The (100) face of MnIrO$_4$ (manganese iridium oxide) (I4$_1$md) was studied in r²SCAN, where its work function equals 6.4 eV. Within r²SCAN, the (10-10) surface of Cu2Al3 (P-3m1) is found to have a work function of 4.5 eV. The (112) face of HfCuSi$_2$ (hafnium copper silicide) (P4/nmm) was studied in r²SCAN, where its work function equals 4.5 eV. The (221) surface of ScZr2Ga2 (P4/mbm) was studied in r²SCAN, where its work function equals 3.9 eV.